Simulation summary

[r2SCAN on HSE06 geometries] monoclinic HfO2, N–Mg defect pair (N_O–Mg_Hf), charge +2, spin 1/2, on the O site with 3 Hf at a mean 2.08 Å, about C1 symmetry, nucleus: Hf with 6 O at 2.00 to 2.26 Å and 1 N at 2.61 Å, 2.61 Å from the atom with the most spin (remark: the isotropic part lacks core polarization): isotropic hyperfine coupling constant of ¹⁷⁷Hf = -12.6 MHz, dipolar ¹⁷⁷Hf hyperfine coupling constant T (A∥ = a_iso + 2T) = 2.55 MHz